{"formula": "ordered Si0.5Ge0.5", "sg": "No. 6", "case": "Ga on the Si site (site 3 of 6), 1/12 substitution", "xc": "PET-MAD-S 1.6 (machine-learned potential)", "substitution energy [eV]": 0.12}
{"formula": "PtSSe", "sg": "No. 156", "case": "Ti on the Pt site (next to 6 Se), 1/8 substitution", "xc": "r2SCAN", "remark": "doubtful: it includes the strain energy of another functional's geometry", "substitution energy [eV]": -2.16}
{"formula": "Rb3TaO8", "sg": "I-42m", "case": "F substituting for O (site 1 of 2), 1 in 16", "xc": "PBE", "remark": "doubtful: it includes the strain energy of another functional's geometry", "substitution energy [eV]": -2.46}
{"formula": "WMo3S2Te6", "sg": "P-6m2", "case": "Cl substituting for S, 1 in 6", "xc": "rev-vdW-DF2", "substitution energy [eV]": 0.68}
{"formula": "GaAl2N3", "sg": "Cmc21", "case": "C substituting for N (next to 2 Al and 2 Ga), 1 in 18", "xc": "LDA", "remark": "doubtful: it includes the strain energy of another functional's geometry", "substitution energy [eV]": 5.11}
{"formula": "Si8Ti3V", "sg": "No. 21", "case": "Ta on the Ti site (site 2 of 2), 1/6 substitution", "xc": "r2SCAN", "remark": "doubtful: it includes the strain energy of another functional's geometry", "substitution energy [eV]": 0.25}
{"formula": "Te", "sg": "No. 152", "case": "substitutional I atom, 1/27 substitution", "xc": "PET-OMAD-S (machine-learned potential)", "remark": "doubtful: it relaxed to a cell whose proportions differ from the given one's by over 8%", "substitution energy [eV]": -0.51}
{"formula": "Ca3PCl3", "sg": "Pm-3m", "case": "C substituting for P, 1 in 4", "xc": "PBEsol", "remark": "doubtful: it includes the strain energy of another functional's geometry", "substitution energy [eV]": 5.11}
{"formula": "hexagonal Si2W", "case": "In on the Si site, 1/18 substitution", "xc": "PET-OMat-S (machine-learned potential)", "substitution energy [eV]": 2.11}
{"formula": "ordered CdS0.5Te0.5", "sg": "No. 115", "case": "As on the Te site, 1/8 substitution", "xc": "PBE+D3(BJ)", "remark": "doubtful: it includes the strain energy of another functional's geometry", "substitution energy [eV]": 1.30}
{"formula": "orthorhombic B2Ru", "case": "Au on the Ru site, 1/8 substitution", "xc": "revTPSS", "remark": "doubtful: it includes the strain energy of another functional's geometry", "substitution energy [eV]": 4.38}
{"formula": "LaSi8Sr3", "sg": "No. 155", "case": "As on the Si site (site 1 of 2), 1/16 substitution", "xc": "r²SCAN+SOC", "remark": "doubtful: it includes the strain energy of another functional's geometry", "substitution energy [eV]": -0.30}
{"formula": "HfSe6TiZr", "sg": "No. 156", "case": "Nb on the Zr site, 1/4 substitution", "xc": "rev-vdW-DF2", "remark": "doubtful: it includes the strain energy of another functional's geometry", "substitution energy [eV]": 1.76}
{"formula": "In3GaP2As2", "sg": "P1", "case": "Pb substituting for In (site 2 of 3), 1 in 12", "xc": "RPBE", "remark": "doubtful: it includes the strain energy of another functional's geometry", "substitution energy [eV]": 1.15}
{"formula": "wurtzite AlP", "sg": "P63mc", "case": "Sb substituting for P, 1 in 18", "xc": "PBE", "remark": "doubtful: it includes the strain energy of another functional's geometry", "substitution energy [eV]": 1.43}
{"formula": "GeSi2", "sg": "P-3m1", "case": "As substituting for Ge, 1 in 8", "xc": "optB88-vdW", "remark": "doubtful: it includes the strain energy of another functional's geometry", "substitution energy [eV]": 0.71}
{"formula": "rock-salt InP", "sg": "Fm-3m", "case": "C substituting for P, 1 in 16", "xc": "RPBE", "remark": "doubtful: it includes the strain energy of another functional's geometry", "substitution energy [eV]": 3.11}
{"formula": "WMo3S8", "sg": "Pmm2", "case": "Fe substituting for Mo (site 3 of 3), 1 in 6", "xc": "PBE+D3(BJ)", "substitution energy [eV]": 2.84}
{"formula": "ZnSiO3", "sg": "C2/m", "case": "N substituting for O (next to 2 Si and 1 Zn), 1 in 18", "xc": "PBEsol", "remark": "doubtful: it includes the strain energy of another functional's geometry", "substitution energy [eV]": 4.29}
{"formula": "D022 ZrAl3", "sg": "I4/mmm", "case": "Cd substituting for Al (site 2 of 2), 1 in 27", "xc": "PBEsol", "remark": "doubtful: it includes the strain energy of another functional's geometry", "substitution energy [eV]": 0.78}
{"formula": "Al2GaSiSr", "sg": "No. 164", "case": "Sn on the Ga site, 1/8 substitution", "xc": "PBE", "substitution energy [eV]": -0.06}
{"formula": "CaPbS2", "sg": "No. 166", "case": "As on the S site, 1/14 substitution", "xc": "PBEsol", "substitution energy [eV]": 2.51}
{"formula": "Hf2S7Sn2Te", "sg": "No. 8", "case": "Sb on the Hf site, 1/4 substitution", "xc": "PBEsol", "substitution energy [eV]": 3.79}
{"formula": "AlLaNi4", "sg": "No. 187", "case": "Cd on the Al site, 1/6 substitution", "xc": "r2SCAN", "remark": "doubtful: it includes the strain energy of another functional's geometry", "substitution energy [eV]": 1.48}
{"formula": "C2NZr3", "sg": "No. 162", "case": "O on the C site (site 1 of 3), 1/12 substitution", "xc": "SevenNet-l3i5 (machine-learned potential)", "substitution energy [eV]": -4.07}
{"formula": "Mg2SnPCl3", "sg": "P4/mmm", "case": "Si substituting for P, 1 in 4", "xc": "MACE-MPA-0 (machine-learned potential)", "substitution energy [eV]": 1.55}
{"formula": "CaCuP", "sg": "No. 194", "case": "Hg on the Cu site, 1/8 substitution", "xc": "vdW-DF2", "remark": "doubtful: it includes the strain energy of another functional's geometry", "substitution energy [eV]": 1.78}
{"formula": "Al2TaTi", "sg": "No. 10", "case": "Ge on the Al site (next to 6 Al, 2 Ta and 4 Ti), 1/18 substitution", "xc": "r2SCAN", "substitution energy [eV]": -0.10}
{"formula": "Ga4N3P", "sg": "No. 215", "case": "Sb on the N site, 1/12 substitution", "xc": "PBE", "substitution energy [eV]": 2.14}
{"formula": "AsNbSi", "sg": "No. 129", "case": "Pb on the As site, 1/8 substitution", "xc": "PET-MAD-S 1.6 (machine-learned potential)", "substitution energy [eV]": 1.80}
{"formula": "SSe5Sn2Ti", "sg": "No. 156", "case": "Cl on the Se site (site 5 of 5), 1/20 substitution", "xc": "LDA", "substitution energy [eV]": -0.97}
{"formula": "GeSiSn", "sg": "No. 156", "case": "Bi on the Ge site (next to 1 Ge and 3 Sn), 1/8 substitution", "xc": "PBEsol+D3(BJ)", "remark": "doubtful: it includes the strain energy of another functional's geometry", "substitution energy [eV]": 1.08}